Computed values

| crystal | system | functional | remark | result |
|---|---|---|---|---|
| LaCl3(10-10) | reaction La(tfac)3* → La vacancy + La(tfac)3(g) (tfac = trifluoroacetylacetonate) at a top La atom (originally bonded to 8 Cl), 1.96 nm² cell | RPBE//r2SCAN+rVV10 | not checked against measurements | E_des of the etch product -0.39 eV |
| initially bare Si-Co-Si-trilayer-terminated CoSi2(111) after adsorption of 12.8 S per nm² | reaction S(g) → S(surface), surface unit cell of 1.10 nm² | r2SCAN+rVV10 | not checked against measurements; a rebuilt layer, which a real surface needn't reach | cumulative average reaction energy up to this coverage, starting from zero -4.20 eV |